{"compound": "Ga2Al2NP3", "space_group": "R3m", "system": "(11-20) surface, 5.5 Å film", "method": "mBEEF", "ionization potential (IP) [eV]": 5.79}
{"compound": "HfW3N2", "space_group": "P4mm", "system": "bismuth substitutional on tungsten (BiW) (site 3 of 3), 16.7% Bi", "method": "rMGGAC", "density of states N(E) averaged over approximately E_F ± 0.4 eV [states/eV per atom]": 0.366}
{"compound": "MgGeN2", "space_group": "I-42d", "system": "(110) surface plane, 6.6 Å film", "method": "r2SCAN meta-GGA", "electron affinity χ [eV]": 3.33}
{"compound": "LaAgMo2O8", "space_group": "I-4", "system": "zinc substitutional on silver (ZnAg), 1 in 4", "method": "DFT (PBEsol)", "substitutional energy [eV]": -0.28}